[HSE06 on r2SCAN geometries] non-crystalline In–Ga–Zn oxide with [In]:[Ga]:[Zn] = 1:1:2, In atom (neighbours O at 2.01, 2.11, 2.20, 2.25 and 2.26 Å; nearest metal Zn at 2.96 Å; 2.32 Å from the defect) at an O vacancy (charge +1; the missing O was bonded to 1 In, 1 Ga and 2 Zn; nearest metals Zn at 1.7 Å, Zn at 2.0 Å, In at 2.3 Å, Ga at 2.9 Å and Ga at 3.7 Å) (remark: not checked against measurements; a learned potential made the glass; this method's Ga and In couplings were 30 to 70% too small in two measured radicals; the isotropic part lacks core polarization; this form is never the stable one in HSE06): Fermi contact term for ¹¹⁵In = 107 MHz, smallest-magnitude principal value of the ¹¹⁵In hyperfine tensor = 88.0 MHz, second-strongest principal hyperfine coupling to the indium-115 nucleus = 93.0 MHz, principal ¹¹⁵In hyperfine coupling constant of greatest magnitude = 139 MHz